DFT results

crystal  symmetry  case  method  remark  result
Al2NP  Cm  (010) surface, 6.9 Å film  HISS  doubtful: it includes the strain energy of another functional's geometry  surface formation energy 1.0 J/m^2
Pb6S5Te  C2/m  -  HSE06  -  unit-cell parameter a 7.415 Å; length of lattice vector b 12.92 Å; cell parameter along the c axis 7.431 Å; crystallographic density D$_x$ 7.590 g/cm3; average nearest-neighbour interatomic distance 2.954 Å; lattice angle β of the conventional cell 109.7 degrees
W7Mo  R-3m  neutral N interstitial, 32-atom cell  PBEsol  -  density of electronic states g(E) within roughly 0.4 eV on either side of the Fermi level 0.545 states/eV per atom
intermetallic Y$_2$Ni$_2$Sn  P4/mbm  (100)-oriented surface, 7.3 Å slab  WC  doubtful: it includes the strain energy of another functional's geometry  surface formation energy 1.7 J/m^2
francium copper fluoride (Fr$_2$CuF$_6$)  Fm$\bar{3}$m  -  HSE06  -  maximum spin magnetic moment on a single atom 0.524 Bohr magnetons
manganese ruthenium cobalt silicide (MnRuCoSi)  F$\bar{4}$3m  (110)-oriented surface, 8.1 Å slab  TM  -  density of electronic states g(E) within roughly 0.2 eV on either side of the Fermi level 0.729 states/eV per atom; spin polarisation near the Fermi level 45.56 %; maximum spin magnetic moment on a single atom 3.464 Bohr magnetons
intermetallic Ag$_{12}$Ga$_3$Sn  P4/mmm  neutral Ag-on-Ga antisite defect (AgGa) (site 1 of 2), periodic cell with 32 atoms  r²SCAN+SOC  doubtful  density of electronic states g(E) within roughly 0.4 eV on either side of the Fermi level 0.322 states/eV per atom
intermetallic RhPdAgIn  F$\bar{4}$3m  Li replacing Pd (LiPd), 1 of 8 replaced  r2SCAN  -  density of electronic states g(E) within roughly 0.4 eV on either side of the Fermi level 0.312 states/eV per atom
intermetallic SrZn$_2$Sn$_2$  P2$_1$/m  -  r2SCAN  -  shortest interatomic distance d$_{min}$ 2.623 Å
Pt5Pd4  Immm  (001) surface, 17.5 Å film  EAM (force field)  -  surface formation energy 2.1 J/m^2
TaW3S4Se4  Cm  Cl substituting for Se (site 4 of 4), 1 in 8  r²SCAN+D3(BJ)-ATM+SOC  doubtful: it includes the strain energy of another functional's geometry  energy of substitution -1.0 eV
lanthanum gallium selenide (LaGaSe$_2$)  Cmcm  (001)-oriented surface, 8.4 Å slab  HSE06  doubtful: it includes the strain energy of another functional's geometry  surface formation energy 1.0 J/m^2